- AgAuH2F8 in C2/m: r²SCAN+rVV10 shifted to the HSE06 gap direct absorption at 589 nm 22 per μm
- Ca3ZnON2 in P4/mmm: r²SCAN + spin-orbit coupling (remark: The undoped crystal's own electrons and holes change the coefficient by 10 μV/K or more up to 10¹⁹ per cm³ at 900 K, and the second set's often at heavier doping and lower temperature too. Those values hang on the gap, and on giving electrons and holes the same relaxation time. r2SCAN usually makes a gap too narrow. HSE06 gives these bands a gap of 1.47 eV) undoped Seebeck coefficient (900 K) 6 μV/K
- ordered Hf<sub>0.25</sub>Zr<sub>0.75</sub>O<sub>2</sub> in P1, niobium substituting for zirconium (Nb<sub>Zr</sub>), 1a (0.53, 1.0, 0.5): r²SCAN with HSE06 band edges transition level above valence band (+1/0) 3.96 eV, transition level below conduction band (+1/0) 1.58 eV, transition level below conduction band (0/-1) 1.15 eV
- Ti6MoAl in R-3m: r²SCAN (remark: With all its spins parallel, the crystal lies 6.4 meV per spin above this order in r2SCAN, which is far more than in the model. So its spins don't follow the model, and none of these values can be relied on) Curie Weiss temperature 580 K
- InSbSe in Cm: r²SCAN+rVV10 rms displacement at 298 K (Se, a) 0.143 Å, rms displacement at 298 K (Se, b) 0.108 Å, rms displacement at 298 K (Se, c) 0.131 Å
- AuPd<sub>7</sub>Te<sub>2</sub> in I4/mmm, 197Au Mössbauer spectroscopy: r²SCAN quadrupole splitting (Au) 0.17 mm/s, field gradient Vzz (Au) 1.57 ×10²¹ V/m², field gradient's asymmetry (Au) 0.00
- ErVO3 in Pnma: r²SCAN+U shifted to the HSE06 gap (remark: 4f levels left out) calculated onset above band gap 0.03 eV, efficiency of an ideal solar cell 0.5 μm thick by direct absorption 12.6 %
- O<sub>4</sub>ScV in Cmcm, oxygen-site vacancy (v<sub>O</sub>), 8f site at (0, 0.24, 0.04): r²SCAN with HSE06 band edges (remark: further charges may be stable) transition level below conduction band (+1/0) 1.06 eV
- NiCo3Cr8S16 in R3m: r²SCAN mean spins with what they induce (Ni) 1.72 μB
- Y4CoRh3 in P4/mmm: r²SCAN + spin-orbit coupling magnetic anisotropy constant -0.068 MJ/m³, magnetic anisotropy energy -0.067 meV per magnetic atom
- O<sub>9</sub>P<sub>3</sub>Sc in Cc, T = 300 K: r²SCAN frequency below which heat is carried in 100 nm grains (50%) 64 cm-1, frequency below which heat is carried in 100 nm grains (90%) 344 cm-1
- CoNi in C2/m: r²SCAN + spin-orbit coupling orbital moments (spins along [1 0 −0.87], Co) 0.083 μB, orbital moments (spins along [1 0 −0.87], Ni) 0.045 μB, orbital moments (spins along [0.35 0 1], Co) 0.077 μB, orbital moments (spins along [0.35 0 1], Ni) 0.046 μB
- Al<sub>0.3125</sub>Ga<sub>0.6875</sub>Sb/InAs<sub>0.6875</sub>Sb<sub>0.3125</sub> heterostructure (substrate: InAs(001)): HSE06 + spin-orbit coupling hole barrier from the first layer into the second 0.155 eV, calculated second layer's gap 0.099 eV
- PtSbV<sub>6</sub> in Pm-3: r²SCAN Curie Weiss temperature 1.4 K
- AcAuHSb in P3m1: r²SCAN field gradient Vzz (Au) -11.4 ×10²¹ V/m², field gradient's asymmetry (Au) 0.00, quadrupole coupling size (Au) 151 MHz, highest NQR line (Au) 75.5 MHz
- GeOSe in P2<sub>1</sub>/c, T = 300 K: r²SCAN+rVV10 lattice thermal conductivity within one 100 nm grain (a) 0.62 W/(m K), lattice thermal conductivity within one 100 nm grain (b) 2.4 W/(m K), lattice thermal conductivity within one 100 nm grain (c) 3.3 W/(m K)
- rhombohedral perovskite AlLaO<sub>3</sub>, aluminum-site vacancy complexed with magnesium substituting for aluminum (V<sub>Al</sub>–Mg<sub>Al</sub>): HSE (remark: the host may rearrange around Mg_Al–v_Al(+2); the host may rearrange around Mg_Al–v_Al(0); a level of Mg_Al–v_Al may be missing) transition level above valence band (+2/0) 0.33 eV, transition level below conduction band (+2/0) 5.13 eV
- IrNTi<sub>2</sub> in R-3m: r²SCAN quadrupole coupling size (Ir) 331 MHz, highest NQR line (Ir) 166 MHz
- AuNiPSr in P4/nmm: r²SCAN field gradient Vzz (Au) 38.3 ×10²¹ V/m², field gradient's asymmetry (Au) 0.00, quadrupole coupling size (Au) 506 MHz, highest NQR line (Au) 253 MHz
- Al<sub>2</sub>Si<sub>2</sub>Sr<sub>3</sub> in Immm, n-type carriers: r²SCAN + spin-orbit coupling (remark: The undoped crystal's own electrons and holes change the coefficient by 10 μV/K or more up to 10²¹ per cm³ at 300 K, up to 10²¹ at 600 K and up to 10²¹ at 900 K, and the second set's often at heavier doping and lower temperature too. Those values hang on the overlap, and on giving electrons and holes the same relaxation time. r2SCAN can close a real gap. HSE06 gives these bands no gap) Seebeck coefficient at 900 K (doping 1e+20 per cm³) -9 μV/K
- P-3m1 Ta2C(10-10) on Pnna BiNbO4(110): r²SCAN+rVV10 with HSE06 band edges (remark: this method failed a lab check: a barrier's change between two metals on one substrate) electron barrier 0.51 eV
- CrCs<sub>2</sub>H<sub>6</sub>Na in P-3m1: r²SCAN + spin-orbit coupling magnetic anisotropy constant 0.0030 MJ/m³, magnetic anisotropy energy 0.0036 meV per magnetic atom
- O<sub>2</sub>Zr in Pca2<sub>1</sub>, tungsten substituting for zirconium (W<sub>Zr</sub>): r²SCAN with HSE06 band edges (remark: further charges may be stable) transition level above valence band (+2/+1) 3.24 eV, transition level below conduction band (+2/+1) 2.25 eV, transition level above valence band (+1/0) 3.53 eV, transition level below conduction band (+1/0) 1.97 eV, transition level above valence band (0/-1) 4.71 eV, transition level below conduction band (0/-1) 0.79 eV
- Al<sub>2</sub>Se<sub>5</sub> in C2/m: HSE06 + spin-orbit coupling undoped carriers of each sign (900 K) 5.5e+14 per cm³